Simulation summary

DFT-r2SCAN predicts that La2Co2Sn2C in C2/m has an occupation n_5s per Sn atom of 1.4, an occupied Sn 5s band center relative to the Fermi level of -7.56 eV, an occupation n_5p per Sn atom of 2.8, an occupied Sn 5p band center relative to the Fermi level of -2.47 eV, an occupation n_2p per C atom of 3.1 and an occupied C 2p band center relative to the Fermi level of -3.98 eV.
DFT-r2SCAN predicts that YSc2HfP4 in P2/m has an occupation n_4d per Y atom of 2.2, an occupation n_3d per Sc atom of 1.8, an occupied Sc 3d band center relative to the Fermi level of -3.09 eV, an occupation n_5d per Hf atom of 2.9, an occupation n_3p per P atom of 4.0 and an occupied P 3p band center relative to the Fermi level of -3.33 eV.
DFT-r2SCAN predicts that EuPtSn in Pnma has an occupation n_5s per Sn atom of 1.3, an occupied Sn 5s band center relative to the Fermi level of -7.75 eV, an occupation n_5p per Sn atom of 2.7 and an occupied Sn 5p band center relative to the Fermi level of -2.91 eV.
DFT-r2SCAN predicts that Cu6Zn3Si in P2_1/m has an occupation n_3d per Cu atom of 9.8, an occupied Cu 3d band center relative to the Fermi level of -3.49 eV, an occupation n_3d per Zn atom of 10, an occupied Zn 3d band center relative to the Fermi level of -7.81 eV, an occupation n_3p per Si atom of 3.4 and an occupied Si 3p band center relative to the Fermi level of -4.86 eV.
r2SCAN+rVV10 predicts that La3PtTe2 in I4/mmm has an occupation n_5d per La atom of 2.1, an occupied La 5d band center relative to the Fermi level of -2.79 eV, an occupation n_4f per La atom of 0.2, an occupied La 4f band center relative to the Fermi level of -2.66 eV, an occupation n_5d per Pt atom of 8.8 and an occupied Pt 5d band center relative to the Fermi level of -3.63 eV.
DFT-r2SCAN gives PuAlSiH in P-6m2 an occupation n_6d per Pu atom of 2.4, an occupied Pu 6d band center relative to the Fermi level of -4.21 eV, an occupation n_5f per Pu atom of 5.6, an occupied Pu 5f band center relative to the Fermi level of -0.85 eV, an occupation n_3p per Al atom of 1.8 and an occupied Al 3p band center relative to the Fermi level of -4.75 eV.
r2SCAN+U gives ahlfeldite (NiSeO3·2H2O) an occupation n_2p per O atom of 5.0 and an occupied O 2p band centre relative to the VBM of -3.37 eV.
DFT-r2SCAN gives La7Mg3Rh2 in Cm an occupation n_5d per La atom of 2.4, an occupied La 5d band center relative to the Fermi level of -1.39 eV, an occupation n_4f per La atom of 0.1, an occupied La 4f band center relative to the Fermi level of -1.45 eV, an occupation n_4d per Rh atom of 8.3 and an occupied Rh 4d band center relative to the Fermi level of -2.68 eV.